| Compound | Case | Theory | Remark | Calculated Eg (undoped host) [eV] |
|---|---|---|---|---|
| 4H-SiC (P63mc) with Tl on 1.56% of the C sites (7.6×10²⁰ cm⁻³) | periodic array of neutral dopants, site beside 4 Si (hexagonal), at the undoped r2SCAN lattice, site symmetry 3m, no spin-orbit coupling | HSE06 on r2SCAN geometries | not checked against measurements | 3.136 |